DFT results

Crystal	Symmetry	Case	Method	Remark	Result
Li5BaYHgSb4(0001) slab	P3m1	-	DFT-r2SCAN	may be polar	surface energy γ 0.50 J/m²
ReGaGe	P4/nmm	-	r²SCAN+rVV10	-	crystallographic density Dx 12.70 g/cm3; energy above the lowest-energy combination of other phases 6 meV/atom; cohesion energy 5.10 eV atom⁻¹
VRe	Pm-3m	-	DFT-r2SCAN	-	volume 13.8 Å^3/atom
ScNb3O	P4/mmm	-	DFT-PBEsol	-	modulus of elasticity in shear 55 GPa; Young modulus 149 GPa
TaOCl3	P21/m	-	r²SCAN+rVV10	-	calculated direct band gap 3.59 eV
PbAs2Te4(001) slab	Pnma	-	r²SCAN+rVV10	-	surface energy γ 0.22 J/m²
MgNiP2O7	C2	-	r²SCAN+U	-	magnetic moment 0.00 μ_B/atom
KBa2CrO4(PO4)	R3m	-	DFT-HSE06	-	magnetic moment 0.00 μ_B/atom
LaNdRhIrO6	Cm	temperature: 300	DFT-r2SCAN	-	r2SCAN Boltzmann-transport lattice thermal conductivity κl along the best-conducting direction at 300 K 27.22 W m-1 K-1; directionally averaged lattice thermal conductivity κl at 300 K for a monoisotopic composition (Peierls–Boltzmann equation, r2SCAN) 18.67 W m-1 K-1; four-phonon scattering rate of heat-carrying phonons normalized to their total rate at 300 K (Boltzmann equation, r2SCAN functional) 3.6 %; thermal-conductivity-weighted median phonon mean free path at 300 K from r2SCAN BTE calculations 45.8 nm; κph,a (300 K, r2SCAN BTE) 13.09 W m-1 K-1; lattice thermal conductivity along the b axis at 300 K (BTE, r2SCAN) 27.22 W m-1 K-1
CaCeN2	R-3m	-	DFT-r2SCAN	-	magnetic moment 0.00 μ_B/atom
Al5Nb3O12	Cmcm	-	DFT-HSE06	-	calculated bandgap energy 1.98 eV
CsBa2Pd2Si15	I-4m2	-	DFT-r2SCAN	-	crystallographic density Dx 4.03 g/cm3; energy above the lowest-energy combination of other phases 74 meV/atom; cohesion energy 4.36 eV atom⁻¹; N(EF) 0.35 per eV per atom
MgGa(BO3)(CO3)	P2/c	-	r²SCAN+rVV10	-	volume 8.8 Å^3/atom
CsZnSb	P63/mmc	-	r²SCAN+rVV10	-	modulus of elasticity in shear 19 GPa; Young modulus 48 GPa
WB	P63/mmc	-	DFT-r2SCAN	-	magnetic moment 0.00 μ_B/atom
Ac3Os	R-3	-	DFT-r2SCAN	-	crystallographic density Dx 8.58 g/cm3; cohesion energy 4.74 eV atom⁻¹; N(EF) 0.857 per eV per atom
Ca2CrVO6	P21/c	-	r²SCAN+U, with HSE06's ε∞	-	static dielectric constant ε0 40.7
Y3MgN	Pm-3m	-	DFT-r2SCAN	-	ratio of the second-largest to the largest principal plasma energy 1; fraction of incident solar radiation absorbed by a flat surface 55 %; luminous transmittance in daylight (200 nm film) 0.00 %; negative of the ratio of the real to the imaginary part of the permittivity at 555 nm 0.00; reflectivity at 555 nm 47 %; reflectance difference between polarizations at 555 nm 0 points
Sr4Ga8Ge15	I-42m	(110) surface	r²SCAN+rVV10	-	surface energy γ 1.05 J/m²
cubic Na2WO4	-	-	DFT-HSE06	-	calculated bandgap energy 6.82 eV
SrBiCoTiO6(110) slab	P4mm	-	DFT-r2SCAN	-	surface energy γ 1.03 J/m²
BaSn4	Cmcm	-	DFT-r2SCAN	-	heat of formation -0.32 eV atom⁻¹
SrBeGe	P63/mmc	-	DFT-PBEsol	-	magnetic moment 0.00 μ_B/atom
OF2	Aea2	-	HSEsol	-	volume 20.5 Å^3/atom
Ge2Si2IBr	P3m1	temperature: 300, bands: hse06, carriers: electrons, doping: 19	derived from HSE06 and from r²SCAN's bands fitted to HSE06's (with spin-orbit coupling)	-	calculated Eg^SOC 1.05 eV
Mg2Cd2InAsSe4(11-20) slab	R3m	-	DFT-r2SCAN	-	surface energy γ 0.47 J/m²
Li2GeP2(103) slab	I-42d	-	DFT-r2SCAN	-	surface energy γ 0.57 J/m²
Au3Sn2Si3P6	I-43m	-	DFT-r2SCAN	-	crystallographic density Dx 6.60 g/cm3; energy above the lowest-energy combination of other phases 7 meV/atom; cohesion energy 3.81 eV atom⁻¹
Ga2(CN2)3(01-12) slab	R-3c	-	DFT-r2SCAN	-	ionisation energy 6.73 eV
YInSn2(111) slab	P4/mmm	-	DFT-PBEsol	-	surface energy γ 0.61 J/m²
Ni4CoGeO8	F-43m	-	r²SCAN+U	-	magnetic moment 0.21 μ_B/atom
β-Cu3Sb	-	-	DFT-r2SCAN	-	root mean square Fermi velocity 7.14 10⁵ m/s; plasma frequency along the a axis 4.79 eV; plasma frequency along the b axis 4.79 eV; ωp (E ∥ c) 4.79 eV